Simulation summary

| Formula | Space group | System | Theory | Result |
|---|---|---|---|---|
| LaIr2GaSi | I4mm | - | DFT-r2SCAN | D(E_F) 0.45 per eV per atom |
| K4ScPa3Te8 | R-3m | - | r²SCAN+rVV10 | maximum spin moment within an atomic sphere 1.45 Bohr magnetons |
| PbTi3O7 | P21/m | - | DFT-r2SCAN | C11 234 GPa; C12 114 GPa; C13 81.5 GPa; C22 316 GPa; C23 114 GPa; C33 219 GPa |
| Ag3AmS3 | R-3 | - | DFT-r2SCAN | average Bader charge of Ag 0.39 e; average Bader charge of Am 1.67 e; average Bader charge of S -0.95 e |
| K2TeBr4 | I4/mmm | - | r²SCAN+rVV10 | principal component of the electric field gradient at the potassium site 0.22 ×10²¹ V/m²; η_Q(K) 0.00; magnitude of C_Q(K) 0.314 MHz; max. NQR freq. (K) 0.157 MHz; principal component of the electric field gradient at the tellurium site -152 ×10²¹ V/m²; η_Q(Te) 0.00 |
| MgNiSn | F-43m | Sn-119 Moessbauer spectrometry | DFT-r2SCAN | Sn isomer shift relative to CaSnO3 or SnO2 1.77 mm/s; Mössbauer quadrupole splitting of tin 0.00 mm/s |
| Ag2Au4Ga | C2/m | - | DFT-r2SCAN | reflectance (λ = 450 nm) 63 %; reflectance (λ = 550 nm) 76 %; reflectance (λ = 633 nm) 78 %; reflectance (λ = 650 nm) 79 % |
| Na3Ce2PrS6 | C2/m | - | DFT-r2SCAN | total magnetic moment without the Pr 4f contribution 2 μB per formula unit; magnetization excluding the Pr 4f moments 0.078 T |
| K3ErSi2O7 | P63/mcm | - | DFT-r2SCAN | conduction-band effective mass 0.58 mₑ |
| Rb2Sn2BiSb | P3m1 | - | r²SCAN+rVV10 shifted to the HSE06 gap | refractive index at 589 nm (E ⊥ c) 4.33; n_c(589 nm) 2.92 |
| CsRbNpS3 | C2/c | - | DFT-HSE06 | calculated E_g 2.18 eV |
| Y4Ni3Bi8 | P-4m2 | - | r²SCAN+rVV10 | calculated E_g 0.00 eV |
| La2GaSbO7 | Imma | - | DFT-r2SCAN | n(O 2p) per atom summed over filled states 4.9; DOS-weighted average of E − E_VBM over occupied O 2p states -2.22 eV |
| CrCu7 | Fm-3m | - | DFT-r2SCAN | ΔH_f 0.09 eV atom⁻¹ |
| Y2MgC | P63/mmc | - | DFT-r2SCAN | ⟨ε_2^inter⟩ (800–2500 nm) 35 |
| C9H19BN4O5 | Cc | - | r²SCAN+rVV10 | minimum H–O interatomic distance 0.99 Å; minimum C–H interatomic distance 1.09 Å; minimum H–N interatomic distance 1.10 Å; minimum B–O interatomic distance 1.41 Å; minimum O–N interatomic distance 1.44 Å; minimum C–N interatomic distance 1.48 Å |